Computed values

When the reaction Si-H* + Hf(OMe)4 → Si-Hf(OMe)3* + MeOH (ligand exchange on a hydrogen-ended surface) on Si(100)-(2×1), with one H on each dimer atom (1.18 nm² cell) is calculated with r2SCAN+rVV10, the d(Hf-Si) of the new bond, product is 2.71 angstrom.
We ran r2SCAN+rVV10 on the reaction Si-H* + Hf(NMe2)4 → Si-Hf(NMe2)3* + HNMe2 (Hf(NMe2)4 = tetrakis(dimethylamido)hafnium) on Si0.5Ge0.5(100)-(2×1):H (1 H per dimer atom) (1.22 nm² of surface per supercell) (remark: one random arrangement of the alloy) and found that its d(Hf–Si) of the new bond in the product is 2.78 angstrom.